{"formula": "ordered NbTaAl0.5Ga0.5", "sg": "No. 187", "case": "(1+1) SL", "xc": "SevenNet-0 (machine-learned potential)", "atomic volume [Å³/atom]": 17.3}
{"formula": "BaSrCoGe", "sg": "Pm", "case": "1 + 1 superlattice", "xc": "HSE06", "remark": "doubtful: it includes the strain energy of another functional's geometry", "formation energy from the elements [eV/atom]": 0.00}
{"formula": "AgAuIn4", "sg": "No. 164", "case": "(2+2) SL", "xc": "r²SCAN+SOC", "atomic volume [Å³/atom]": 23.0}
{"formula": "MgAt2", "sg": "I-42d", "xc": "HSE06", "unit-cell parameter a [Å]": 6.907, "c [Å]": 12.13, "ρ_calc [g/cc]": 5.100, "nearest-neighbor distance averaged over all atoms [Å]": 2.843, "avg. distance from Mg to its 4 NNs [Å]": 2.843}